DFT results

Task: estimate the r²SCAN result for Cl3 F3 Tl2 V1 (Fmm2).
Answer: density 5.050 g/cm³, mean distance to the nearest neighbour 2.305 Å, lattice constant a 8.666 Å, lattice constant b 9.534 Å, lattice constant c 9.918 Å and mean distance from F to its nearest neighbour 1.806 Å

Task: estimate the HSE06+D3 result for Nb1 S10 Ta2 V1 (Pm).
Answer: density 3.498 g/cm³, mean distance to the nearest neighbour 2.205 Å, lattice constant a 6.164 Å, lattice constant b 4.473 Å, lattice constant c 14.23 Å and β of the conventional cell 90.27 °

Q: What does r²SCAN give for Ag1 Al3 Ga3 Sr1 (P4mm)?
A: The density is 4.960 g/cm³, the mean distance to the nearest neighbour is 2.692 Å, the lattice constant a is 4.500 Å, the lattice constant c is 8.030 Å, the mean distance from Al to its 5 nearest neighbours is 2.639 Å and the mean distance from Ga to its 5 nearest neighbours is 2.653 Å.

Task: estimate the r²SCAN result for Ge1 Mg8 O16 Si3 (Pm).
Answer: density 3.458 g/cm³, mean distance to the nearest neighbour 1.775 Å, lattice constant a 4.788 Å, lattice constant b 5.974 Å, lattice constant c 10.19 Å and β of the conventional cell 90.05 °

Task: estimate the GGA-PBEsol result for Co6 Fe3 Ni2 Pd4 (Cm).
Answer: density 9.920 g/cm³, mean distance to the nearest neighbour 2.480 Å, lattice constant a 4.448 Å, lattice constant b 7.696 Å, lattice constant c 10.53 Å and β of the conventional cell 98.56 °

Q: What does r²SCAN give for Ge2 Nb2 Si4 W1 (C2)?
A: The density is 7.891 g/cm³, the mean distance to the nearest neighbour is 2.564 Å, the lattice constant a is 4.782 Å, the lattice constant b is 8.359 Å, the lattice constant c is 6.604 Å and the β of the conventional cell is 90.16 °.

Task: estimate the GGA-PBEsol result for Rb2 S4 Se1 Te1 (P1).
Answer: density 3.454 g/cm³, mean distance to the nearest neighbour 2.466 Å, lattice constant a 6.037 Å, lattice constant b 6.233 Å, lattice constant c 7.132 Å and mean distance from Se to its nearest neighbour 2.283 Å

Q: What does GGA-PBEsol give for Br4 Cl2 Mn1 Tl2 (I4/mmm)?
A: The density is 5.875 g/cm³, the mean distance to the nearest neighbour is 2.593 Å, the lattice constant a is 7.099 Å, the lattice constant c is 9.582 Å, the mean distance from Br to its nearest neighbour is 2.425 Å and the mean distance from Cl to its nearest neighbour is 2.232 Å.

Task: estimate the r2SCAN+rVV10 result for Hf2 Mo1 S5 Se5 Ti2 (Cm).
Answer: density 5.565 g/cm³, mean distance to the nearest neighbour 2.493 Å, lattice constant a 13.60 Å, lattice constant b 3.536 Å, lattice constant c 13.70 Å and β of the conventional cell 90.95 °

Q: What does r²SCAN give for Ge1 Nb3 Si2 Zr3 (P-62m)?
A: The density is 6.843 g/cm³, the mean distance to the nearest neighbour is 2.719 Å, the lattice constant a is 7.245 Å, the lattice constant c is 3.636 Å and the mean distance from Nb to its 11 nearest neighbours is 3.009 Å.

Task: estimate the r²SCAN result for Co1 Fe1 Ni2 Pt4 (I4/mmm).
Answer: density 15.66 g/cm³, mean distance to the nearest neighbour 2.644 Å, lattice constant a 5.438 Å, lattice constant c 7.260 Å, mean distance from Pt to its 12 nearest neighbours 2.669 Å and mean distance from Ni to its 12 nearest neighbours 2.669 Å

Q: What does r²SCAN give for Cs2Rb2Cd4SbAs3 (I4mm)?
A: The density is 5.283 g/cm³, the mean distance to the nearest neighbour is 3.094 Å, the lattice constant a is 6.689 Å, the lattice constant c is 17.33 Å, the mean distance from Sb to its 4 nearest neighbours is 2.945 Å and the mean distance from As to its 4 nearest neighbours is 2.832 Å.